DFT (PBEsol) predicts that Cu6Zn5Al (Cmmm) has a bulk modulus of 137 GPa.

PET-MAD-S 1.6 (machine-learned potential) gives Ti3Ta2NbGeSi2 (Amm2, no. 38) a bulk modulus of 163 GPa.

PET-OMat-S (machine-learned potential) predicts that In2GaP3 (Cm, no. 8) has a bulk modulus of 62 GPa.

DFT (PBEsol) gives GaAlPSb (Cm, no. 8) a bulk modulus of 66 GPa.

DFT (PBEsol) predicts that V3Rh2Pt (P4/mmm, no. 123) has a bulk modulus of 262 GPa.

SevenNet-l3i5 (machine-learned potential) gives Au3O4 (P21/c, no. 14) a bulk modulus of 64 GPa.

DFT (PBEsol) predicts that KMgSbCl6 (P312) has a bulk modulus of 16 GPa.

r2SCAN meta-GGA predicts that calcium peroxide (Immm, no. 71) has a bulk modulus of 102 GPa.

PET-OMat-S (machine-learned potential) predicts that Nb6Zn2MgIn3 (I4mm) has a bulk modulus of 126 GPa.

EAM (force field) gives AgCu3Al3 (R3m) a bulk modulus of 97 GPa.

DFT (PBEsol) predicts that Zr4GeSi (P4/mcc, no. 124) has a bulk modulus of 132 GPa.

PET-OMAD-S (machine-learned potential) predicts that Mg4ZnSn3 (P4/mmm, no. 123) has a bulk modulus of 48 GPa.

PET-OMat-S (machine-learned potential) gives IrPtCo6Ni2 (Pm) a bulk modulus of 210 GPa.

rVV10 predicts that AlGa2Se3 (P-1, no. 2) (remark: doubtful: it relaxed to a cell whose proportions differ from the given one's by over 8%) has a bulk modulus of 31 GPa.

rVV10 gives HfTiS2Se2 (C2/m, no. 12) a bulk modulus of 38 GPa.

r2SCAN meta-GGA gives Ti2NbWCu2 (P4mm, no. 99) a bulk modulus of 169 GPa.

DFT-LDA gives GaGeTe3 (P-31m, no. 162) a bulk modulus of 29 GPa.

DFT (PBEsol) predicts that Co2Pt2Cu3 (C2/m, no. 12) has a bulk modulus of 207 GPa.

GFN1-xTB (tight binding) gives Al3GaP2As2 (I4/mmm, no. 139) a bulk modulus of 85 GPa.

PET-OMAD-S (machine-learned potential) gives Rb2Cs2Au8As3P (C222) (remark: doubtful: it relaxed to a cell whose proportions differ from the given one's by over 8%) a bulk modulus of 33 GPa.

DFT (PBEsol) predicts that SrRhPdP2 (I-4m2) has a bulk modulus of 123 GPa.

HSE06 hybrid DFT gives BaSrZrTaO6 (F-43m, no. 216) a bulk modulus of 181 GPa.

optB88-vdW gives MgLi2SiSe2S2 (C2, no. 5) a bulk modulus of 41 GPa.

DFT (PBEsol) gives NaLiTiF6 (P312) a bulk modulus of 53 GPa.